Simulation summary

thermal ALD of NiSi on Ni/Si-terminated NiSi(111) from Ni(CH2CHCH2)Cp, then Si2Cl6, then H2, doses: 10 Pa for 2 s then 100 Pa for 10 s then 100 Pa for 10 s, with 5 s purges by a mean-field microkinetic model on optB88-vdW//rev-vdW-DF2 (worse than guessing on published processes) (remark: this model missed its lab check; the model has no sink for the precursor's carbon, so any that stays limits growth; no growth of NiSi, with solid C favoured; that may be false, as this functional puts deposition too far uphill) → net areal density of Ni atoms added per cycle at 100 °C 0.00 atoms/nm², net areal density of Si atoms added per cycle at 100 °C 0.00 atoms/nm², net areal density of Ni atoms added per cycle at 400 °C 0.059 atoms/nm², net areal density of Si atoms added per cycle at 400 °C 0.030 atoms/nm²
gas-phase dissociation HfCl(OMe)3 → HfCl(OMe)2 + OCH3 by PBE0-D3(BJ)//ωB97X-D3(BJ) (remark: not checked against measurements) → 0 K bond dissociation energy 4.96 eV
surface product of Ru(tmm)(CO)3 + O-H* → O-Ru(CO)3(tmm·H)* on a-TiO2 with 4.1 OH sites per square nanometer, H2 adsorbed, in-plane cell area 1.46 nm², pressure of the gas 10 Pa by transition-state theory on optB88-vdW//r2SCAN+rVV10 (remark: not checked against measurements; one patch of a glass that a learned potential made) → log10 θeq of the intact molecule at 250 °C, neglecting reactions -8.5
beta-Si3N4 [P63/m], Si on N's site next to a vacancy of N, charge 0, on the N site with 3 Si at 1.73 Å and the N site with 3 Si at 1.73 to 1.74 Å, atom: N with 3 Si at 1.72 to 1.73 Å, 4.9 Å from the defect by DFT-r2SCAN (remark: leaves out electrons in basins with no nucleus) → ground-state Bader charge of N -2.31 e, Δq_Bader(N) relative to the pristine bulk 0.00 e